We ran DFT-r2SCAN on ScTiGe in P-62m and found that its resistivity times mean free path along worst axis is 63.5 ×10⁻¹⁶ Ω m² and its spin polarisation of current is -11 %.
We ran DFT-r2SCAN on MnPt5Bi in P4/mmm and found that its resistivity times mean free path along worst axis is 15.5 ×10⁻¹⁶ Ω m² and its spin polarisation of current is 36 %.
When Sr2ScPd4Ge3 in P-4m2 is calculated with DFT-r2SCAN, the resistivity times mean free path along worst axis is 45.8 ×10⁻¹⁶ Ω m².
When BaPdPt2 in R-3m is calculated with DFT-r2SCAN, the resistivity times mean free path along worst axis is 78.7 ×10⁻¹⁶ Ω m².